{"compound": "MoTeS", "space_group": "Pnnm", "method": "r2SCAN+rVV10", "enthalpy of formation [eV/atom]": -0.64}